Computed values

compound, symmetry, system, method, remark, result
(NH4)2SrFe(CN)6, P2_1/c, n-type carriers, HSE06 with spin–orbit coupling, "The electrons are so heavy that they may hop rather than move in bands, which the calculation assumes", peak τ-scaled power factor σS²/τ at 600 K 9.1 ×10¹⁰ W/(m K² s); peak τ-scaled power factor σS²/τ at 900 K 11 ×10¹⁰ W/(m K² s)
wurtzite AlSb, P63mc, Sb vacancy, DD-RSH-CAM, further charges may be stable, transition level (+1/-1) above Ev 0.65 eV; transition level (+1/-1) below Ec 1.05 eV
PbAs2O6, P-31m, W on As's site, r2SCAN with HSE06 band edges, -, ZPL energy for hole capture by the 0 charge state 2.34 eV
niobium molybdenum gallium carbide Nb4Mo2Ga3C3, C2/c, -, r²SCAN, -, E_above_hull 42 meV per atom
AuPo2Rb, P4/mbm, -, r2SCAN+rVV10, -, main component Vzz of the EFG tensor at Au 24.0 ×10²¹ V/m²; EFG asymmetry (Au) 0.25
antiperovskite AlCSm3, -, mobile holes (h⁺), HSE, -, Seebeck coefficient S at T = 600 K and doping concentration 1e+18 cm⁻³ 21 uV/K; Seebeck coefficient S at T = 600 K and doping concentration 1e+19 cm⁻³ 23 uV/K; Seebeck coefficient S at T = 600 K and doping concentration 1e+20 cm⁻³ 44 uV/K; Seebeck coefficient S at T = 600 K and doping concentration 1e+21 cm⁻³ 112 uV/K
CrSeS, P-3m1, -, r2SCAN with spin–orbit coupling, -, chromium orbital moment m_orb for the [0.50 1 0.08] spin direction 0.002 μB; selenium orbital moment m_orb for the [0.50 1 0.08] spin direction 0.004 μB; sulfur orbital moment m_orb for the [0.50 1 0.08] spin direction 0.002 μB; local orbital moment on Cr for spin quantisation along the a axis 0.002 μB; local orbital moment on S for spin quantisation along the a axis 0.001 μB
sodium lithium iridium chloride NaLiIrCl6, P-31c, -, r²SCAN, -, main component Vzz of the EFG tensor at Ir 28.0 ×10²¹ V/m²
BaO9Si4, P-6c2, "La_Ba defect, optimal growth conditions for forming the defect", r2SCAN with HSE06 band edges, -, defect formation enthalpy with the Fermi energy at midgap 0.39 eV
intermetallic Sc4FeRh3, I4/mmm, -, r²SCAN, -, dNN(Sc–Rh) 2.77 Å; dNN(Sc–Fe) 2.78 Å
cesium gold protactinium sulfide CsAuPaS3, Cmcm, -, r2SCAN+rVV10 shifted to the HSE06 gap, -, static index of refraction (electronic only) 2.29; high-frequency dielectric constant 5.24; real refractive index (589 nm) 2.40; birefringence in the long-wavelength limit 0.235; birefringence (λ = 589 nm) 0.313; direct absorption edge (α = 1 μm⁻¹) 2.48 eV
AgAu4Zn3, I4/mmm, -, r²SCAN, -, main component Vzz of the EFG tensor at Au 6.21 ×10²¹ V/m²; EFG asymmetry (Au) 0.93; size of the Au NMR quadrupolar coupling CQ 82.1 MHz; highest ν_NQR(Au) 46.6 MHz